DFT results

RhSb$_4$SnZr$_{10}$ [I422, #97]
functional: DFT-r2SCAN
ε$_2$^inter(3 eV): 11
ε$_2$^inter(5 eV): 9.9

GeIr$_2$Y$_2$ [C2/c, #15]
functional: DFT-r2SCAN
free-carrier plasma frequency: 2.74 eV
v$_F$,rms: 2.91 ×10⁵ m/s
electrical resistivity times electron MFP: 21.1 ×10⁻¹⁶ Ω m²
lowest Drude plasma frequency: 2.30 eV
largest principal plasma frequency: 3.29 eV
ρ$_{0λ}$ along the best axis: 15.9 ×10⁻¹⁶ Ω m²

B1 CaPo
functional: r2SCAN+rVV10
first-neighbor distance r(Ca–Po): 3.25 Å

Br$_6$NaTl$_2$V [R-3, #148]
functional: r2SCAN+U+rVV10
unsigned on-site spin magnetic moment (V, w/ SOC): 1.84 Bohr magnetons
total spin magnetic moment with spin-orbit coupling: 2.00 μB per formula unit

NaNbTe₂ [P6₃/mmc, No. 194]
functional: r2SCAN+rVV10
first-neighbor distance r(Nb–Te): 2.81 Å
first-neighbor distance r(Na–Te): 3.14 Å

BaPtSr$_3$ [Pmn2$_1$, #31]
functional: r2SCAN+rVV10
average volume per atom: 46 A^3/atom

BiMg$_{14}$Mn [P-6m2, #187]
functional: DFT-r2SCAN
largest local spin moment inside an integration sphere: 4.27 Bohr magnetons

RuRhSn4 [I4/mcm]
functional: DFT-r2SCAN
E$_f$: -0.2 eV/atom

Co$_2$MoRu [Pmm2, #25]
functional: DFT-r2SCAN
free-carrier plasma frequency: 3.71 eV
v$_F$,rms: 2.93 ×10⁵ m/s
electrical resistivity times electron MFP: 11.5 ×10⁻¹⁶ Ω m²
lowest Drude plasma frequency: 3.48 eV
largest principal plasma frequency: 3.95 eV
ρ$_{0λ}$ along the best axis: 9.94 ×10⁻¹⁶ Ω m²

AuIn$_2$Pd$_5$ [Pbam, #55]
functional: DFT-r2SCAN
ε$_2$^inter(0.5 eV): 26
ε$_2$^inter(0.75 eV): 23
ε$_2$^inter(1 eV): 25
ε$_2$^inter(1.25 eV): 32
ε$_2$^inter(1.5 eV): 41
ε$_2$^inter(2 eV): 27

Ca3PdSn5 [P-62m]
functional: DFT-r2SCAN
first-neighbor distance r(Pd–Sn): 2.90 Å
NN Sn–Sn separation: 3.04 Å
first-neighbor distance r(Ca–Pd): 3.06 Å

AgO$_6$ScSe$_2$ [Pnma, #62]
functional: DFT-r2SCAN
first-neighbor distance r(Se–O): 1.69 Å
first-neighbor distance r(Sc–O): 2.06 Å
first-neighbor distance r(Ag–O): 2.56 Å

C$_{28}$H$_{20}$Br$_2$HgN$_8$O$_2$ [P-1, #2]
functional: r2SCAN+rVV10
energy above the ground-state hull: 231 meV/atom
atomization energy per atom: 5.16 eV/atom
mass density: 2.24 g/cm^3
formation enthalpy with spin-orbit coupling: -0.071 eV/atom

Al$_2$Pd$_9$Te [P4/mmm, #123]
functional: DFT-r2SCAN
maximum ρλ over the transport axes: 22.2 ×10⁻¹⁶ Ω m²

Ag$_5$Zr$_4$ [I4/mmm, #139]
functional: DFT-r2SCAN
Zr 4d PDOS per atom integrated over occupied states: 3.1
normalized first moment of the occupied Zr 4d projected density of states about E$_F$: -1.74 eV
Ag 4d PDOS per atom integrated over occupied states: 9.8
normalized first moment of the occupied Ag 4d projected density of states about E$_F$: -5.26 eV

BiF$_6$LiMg [P-31c, #163]
functional: DFT-r2SCAN
Bi 6s PDOS per atom integrated over occupied states: 1.9
centroid of the occupied Bi 6s PDOS (E$_{VBM}$ = 0): -7.01 eV
Bi 6p PDOS per atom integrated over occupied states: 0.9
centroid of the occupied Bi 6p PDOS (E$_{VBM}$ = 0): -4.04 eV
F 2p PDOS per atom integrated over occupied states: 5.7
centroid of the occupied F 2p PDOS (E$_{VBM}$ = 0): -2.69 eV